Simulation summary

compound  symmetry  system  theory  surface relaxation Δz of the outer O atoms (relative to the slab center, outward positive) [Å]  surface relaxation Δz of the outer Al atoms (relative to the slab center, outward positive) [Å]
BaAl4O7 (barium aluminum oxide)  C2/c  (110) surface plane, top layer AlO, then O  DFT (r2SCAN)  0.04  -0.49